crystal	symmetry	method	result
HfZrTiPtS8	P2/m	HSE06+D3	median optical excitation energy 4.473 eV
CaMgSn2P4O16	C2/m	DFT-HSE06	median optical excitation energy 13.81 eV
Zn2SnSeS3	Cm	DFT-HSE06	median optical excitation energy 6.893 eV; mixing energy relative to Zn2SnSe4 and Zn2SnS4 in the P-42m structure 2.712 meV/atom
ordered SrGaTa0.5Nb0.5O5	P-1	DD-RSH-CAM	median optical excitation energy 11.67 eV
Sc3InCr2O12	Amm2	DFT-PBEsol	median optical excitation energy 5.479 eV; mixing energy relative to In2CrO6 and Sc2CrO6 in the I-42m structure 10.03 meV/atom
ordered Zn2Si0.5Ge0.5O4	I-4	DFT-r2SCAN	median optical excitation energy 10.93 eV; mixing energy relative to Zn2SiO4 and Zn2GeO4 in the I-42d structure 3.491 meV/atom
SrMg2Al2N4	Cm	DFT-r2SCAN	median optical excitation energy 7.717 eV
3R-LaCuO2	-	DFT-r2SCAN	median optical excitation energy 6.770 eV